DFT results

With LDA, we obtain for beta-trisilicon tetranitride [P6₃/m, #176] (under uniaxial strain of +2% in the [0001] direction) an elastic strain energy of 6.182 meV/atom and a uniaxial stress (tension positive) of 9.621 GPa.
With PBE, we obtain for trigonal NbZrCrN₃ [P3m1, #156] a net spin moment of 0.00 Bohr magnetons per atom.
Calculations on orthorhombic Na₆CS [Pmmm, #47] with PET-MAD-S 1.6 (machine-learned potential) yield a V/N of 26.2 Å³/atom.
With r2SCAN, we obtain for orthorhombic Sr₂LaNi₃O₇ [Pmm2, #25] a net spin moment of 0.33 Bohr magnetons per atom.